Calculated properties

According to r2SCAN meta-GGA, Se5Sr4Y (space group I4/m) has an a of 9.714 Å and a unit cell dimension c of 6.147 Å.
According to DFT (PBEsol), a slab model of the (0001) surface of Co5Ru2 (about 14 Å thick ({111} on the underlying cubic axes)) has an a of 2.555 Å, a nearest-neighbor distance averaged over all atoms of 2.463 Å and a thickness excluding van der Waals radii of 11.86 Å.
At the r2SCAN meta-GGA level, MnRh5 (space group P4/mmm) shows an a of 2.699 Å and a unit cell dimension c of 11.26 Å.
At the DFT (PBEsol) level, NbO8V3 (space group Pm) shows an a of 5.993 Å, a b-axis length of 3.855 Å and a unit cell dimension c of 8.579 Å.